First-principles data

[HSE06] Sm3ReO8 in P2_1/c, No. 14 (remark: 4f levels left out): calculated minimum direct band gap = 3.09 eV
[r²SCAN] Sr2Ho3Ir4Ge4Si6 in P4/mbm, No. 127: density = 8.74 g/cm^3, energy relative to competing phases = 134 meV/atom, Fermi-level density of states = 0.43 per eV per atom